Simulation summary

rutile TiO2, O monovacancy next to substitutional Mg on the Ti site (V(O)–Mg(Ti)), charge -1, spin 1/2, about C1 symmetry, nucleus: Ti with 6 O at 1.88 to 2.02 Å, 2.93 Å from the atom with the most spin / r2SCAN on HSE06 geometries (remark: not checked against measurements) / quadrupole coupling eQVzz/h of ⁴⁷Ti 15.4 MHz
hydroxylated monoclinic HfO2(001), with 7.6 bridging OH per nm², band of the O-H stretch of OH bonded to two Hf and Mo (one mode per cell) at the reacting site after the step O-H* + MoO2Cl2 → O-MoO2Cl* + HCl, 1.1 nm² cell / rev-vdW-DF2 (remark: the product may have lower forms) / mean length of the stretching bonds 0.977 Å
adlayer of Cp on Al/Cu-terminated θ-CuAl2(101), 1.88 nm² cell / optB88-vdW//rev-vdW-DF2 (remark: not checked against measurements; lies above a mixture of thinner and denser layers in rev-vdW-DF2) / mean formation energy per adsorbate (2.7 per nm², against CH4(g) and H2(g)) 5.32 eV
LaF3(0001) slab, ligand transfer F* + AlCl(CH3)2 → Cl* + AlF(CH3)2, which hands Cl to a top La atom (originally bonded to 9 F; already with 1 Cl in place of as many F), 1.33 nm² cell / RPBE//r2SCAN+rVV10 (remark: not checked against measurements; other bonds change too; the ligand ends on another atom) / reaction energy (from the most strongly bound state found to the separated products) 0.73 eV